First-principles data

Compound  Space group  System  Method  Calculated E_gap [eV]
CaAg2GeS4  I222  (100)-oriented surface, 10.2 Å thick film  BEEF-vdW  1.07
Fe5Ni7  Cmmm  -  HSE06  0.00
TiMo4  R-3m  (0001)-oriented surface, 13.6 Å thick film  HSE06  0.00
ScAl3Te6  R3  -  optB88-vdW  0.26